DFT results

The (10-11) surface of Ca3GeN3 (R-3) (ending in Ca over N) was studied in DFT-r2SCAN, where its occupied surface-state energy referenced to the valence band top equals 0.12 eV and its tensile surface stress τ averaged over in-plane directions equals 0.6 N/m. Within DD-RSH-CAM, O vacancy in Bi6WO12 (R-3) (site 18f at 0.04 0.2 0.39) is found to have a (+2/0) charge transition level above the VBM of 2.40 eV and a (+2/0) charge transition level below the CBM of 1.44 eV. A neutral Pt vacancy in CaPtSi (P21/c) (Pt-rich) was studied in DFT-r2SCAN, where its formation enthalpy equals 2.9 eV. The (100) surface of InV3O9 (C2/c) (ending in half a plane of In over O) was studied in DFT-r2SCAN, where its occupied surface-state energy referenced to the valence band top equals 0.41 eV and its tensile surface stress τ averaged over in-plane directions equals -0.4 N/m.